Simulation summary

With r2SCAN on r2SCAN+rVV10 geometries, we obtain for a surface Si atom (bonded to 3 Si, and to N of the adsorbate; 0.4 Å below the adsorbate-free surface's top heavy atom; one of 2 alike) beside intact adsorbed Zr(NMe2)4 on adsorbate-free Si(100) with buckled Si-Si dimers in a p(2×2) arrangement (surface coverage 0.85 nm⁻²) a Bader charge of Si (ground state) of 0.43 e and a Bader charge of Si (with the core hole, counting its charge) of -0.49 e.

Calculations on a Si atom (bonded to 4 F, and to N of the surface) of intact adsorbed SiF4 on β-Si3N4(0001) with 6.0 NH2 and 6.0 NH per nm² (coverage 0.67 per nm²) with r2SCAN on r2SCAN+rVV10 geometries yield a Bader charge of Si (ground state) of 3.25 e, a Bader charge of Si (with the core hole, counting its charge) of 3.46 e and an adsorbate's gain of Bader electrons with the core hole (which overstates the charge transfer) of 0.32.